{"compound": "LuPt2Si2", "space_group": "P4/nmm, no. 129", "method": "DFT (r2SCAN)", "DOS(E_F) (with SOC) [per eV per atom]": 0.47, "cohesive energy E_c including the spin-orbit interaction [eV per atom]": 5.82}
{"compound": "CuAu6Al", "space_group": "I4/mmm, no. 139", "method": "DFT (r2SCAN)", "DOS(E_F) (with SOC) [per eV per atom]": 0.25}
{"compound": "Ta3Rh", "space_group": "Pm-3n, no. 223", "method": "DFT (r2SCAN)", "DOS(E_F) (with SOC) [per eV per atom]": 0.38, "cohesive energy E_c including the spin-orbit interaction [eV per atom]": 7.31}
{"compound": "TiNb2Sb", "space_group": "P42/mmc, no. 131", "method": "DFT (r2SCAN)", "DOS(E_F) (with SOC) [per eV per atom]": 1.00}
{"compound": "Hf4GaSiC2", "space_group": "P-6m2, no. 187", "method": "DFT (r2SCAN)", "DOS(E_F) (with SOC) [per eV per atom]": 0.32}
{"compound": "MoNi2Pt2", "space_group": "C2/m, no. 12", "method": "DFT (r2SCAN)", "DOS(E_F) (with SOC) [per eV per atom]": 0.78}
{"compound": "BaCa2Au9", "space_group": "R-3m, no. 166", "method": "DFT (r2SCAN)", "DOS(E_F) (with SOC) [per eV per atom]": 0.38}
{"compound": "HfNbNiP", "space_group": "P21/m, no. 11", "method": "DFT (r2SCAN)", "DOS(E_F) (with SOC) [per eV per atom]": 0.67, "cohesive energy E_c including the spin-orbit interaction [eV per atom]": 6.00}
{"compound": "La3YSb4", "space_group": "Cmmm, no. 65", "method": "r²SCAN+rVV10", "DOS(E_F) (with SOC) [per eV per atom]": 0.10}
{"compound": "Pt6Ga8Ge", "space_group": "R-3, no. 148", "method": "DFT (r2SCAN)", "DOS(E_F) (with SOC) [per eV per atom]": 0.19}
{"compound": "Nb2Ru5SnB2", "space_group": "P4/mbm, no. 127", "method": "DFT (r2SCAN)", "DOS(E_F) (with SOC) [per eV per atom]": 0.32}
{"compound": "ZrWCr", "space_group": "Imma, no. 74", "method": "DFT (r2SCAN)", "DOS(E_F) (with SOC) [per eV per atom]": 0.51, "cohesive energy E_c including the spin-orbit interaction [eV per atom]": 5.53}
{"compound": "PtCu5Au4", "space_group": "P4/mmm, no. 123", "method": "DFT (r2SCAN)", "DOS(E_F) (with SOC) [per eV per atom]": 0.31}
{"compound": "Ba6RhTe2I3", "space_group": "C2/m, no. 12", "method": "r²SCAN+rVV10", "DOS(E_F) (with SOC) [per eV per atom]": 0.66}
{"compound": "Y2GaSnGe", "space_group": "Pmmn, no. 59", "method": "DFT (r2SCAN)", "DOS(E_F) (with SOC) [per eV per atom]": 0.44}
{"compound": "Cu7Au", "space_group": "Fm-3m, no. 225", "method": "DFT (r2SCAN)", "DOS(E_F) (with SOC) [per eV per atom]": 0.28}
{"compound": "Pd2Au4Bi3", "space_group": "C2/m, no. 12", "method": "DFT (r2SCAN)", "DOS(E_F) (with SOC) [per eV per atom]": 0.36}
{"compound": "LaHfCo", "space_group": "P4/nmm, no. 129", "method": "DFT (r2SCAN)", "DOS(E_F) (with SOC) [per eV per atom]": 0.93, "cohesive energy E_c including the spin-orbit interaction [eV per atom]": 4.97}
{"compound": "MgPtAu4", "space_group": "C2/c, no. 15", "method": "DFT (r2SCAN)", "DOS(E_F) (with SOC) [per eV per atom]": 0.37}
{"compound": "MgIr3Ga2", "space_group": "P4/mmm, no. 123", "method": "DFT (r2SCAN)", "DOS(E_F) (with SOC) [per eV per atom]": 0.17}
{"compound": "RbMg4Tl5", "space_group": "P4/mmm, no. 123", "method": "DFT (r2SCAN)", "DOS(E_F) (with SOC) [per eV per atom]": 0.34}
{"compound": "Ca2RuIrSi2", "space_group": "P-4m2", "method": "DFT (r2SCAN)", "DOS(E_F) (with SOC) [per eV per atom]": 0.44, "cohesive energy E_c including the spin-orbit interaction [eV per atom]": 5.14}
{"compound": "La2TlGe2", "space_group": "P4/mbm", "method": "DFT (r2SCAN)", "DOS(E_F) (with SOC) [per eV per atom]": 0.44}
{"compound": "La2Ge2Te", "space_group": "R-3m, no. 166", "method": "r²SCAN+rVV10", "DOS(E_F) (with SOC) [per eV per atom]": 0.40}
{"compound": "Hf2PdSi2", "space_group": "C2/m, no. 12", "method": "DFT (r2SCAN)", "DOS(E_F) (with SOC) [per eV per atom]": 0.39}
{"compound": "Ta2MoIr", "space_group": "P4/mmm", "method": "DFT (r2SCAN)", "DOS(E_F) (with SOC) [per eV per atom]": 0.52}
{"compound": "InUI6", "space_group": "C2/m, no. 12", "method": "r²SCAN+rVV10", "DOS(E_F) (with SOC) [per eV per atom]": 0.26}
{"compound": "Mn2Th3N6", "space_group": "I4/mmm", "method": "DFT (r2SCAN)", "DOS(E_F) (with SOC) [per eV per atom]": 0.02}
{"compound": "TaCo2Zn", "space_group": "Fm-3m, no. 225", "method": "DFT (r2SCAN)", "DOS(E_F) (with SOC) [per eV per atom]": 0.28, "cohesive energy E_c including the spin-orbit interaction [eV per atom]": 4.78}
{"compound": "Rb3ZnSn4", "space_group": "Pmmn", "method": "DFT (r2SCAN)", "DOS(E_F) (with SOC) [per eV per atom]": 0.36}
{"compound": "ThMn2Si2", "space_group": "I4/mmm, no. 139", "method": "DFT (r2SCAN)", "DOS(E_F) (with SOC) [per eV per atom]": 0.36}
{"compound": "CaRhSn5", "space_group": "P4/mmm, no. 123", "method": "DFT (r2SCAN)", "DOS(E_F) (with SOC) [per eV per atom]": 0.31}